First-principles data

We ran r2SCAN+U on MnH2P2O7 in C2/c (at 600 K) and found that its phonon frequency at which cumulative κ$_{lat}$ reaches 50% of the total is 62 cm⁻¹ and its phonon frequency at which cumulative κ$_{lat}$ reaches 90% of the total is 240 cm⁻¹.